| compound | symmetry | functional | theoretical band-gap energy [eV] |
|---|---|---|---|
| ordered Sn0.5Si0.5O2 | Pmmm | GGA-PBEsol | 1.7 |